First-principles data

HSEsol predicts that Al$_{6}$P$_{3}$Sb$_{2}$As [Pm, no. 6] (remark: doubtful: it includes the strain energy of another functional's geometry) has a mixing energy relative to Al$_{2}$PAs and Al$_{2}$PSb in the Pm structure of 14.87 meV per atom.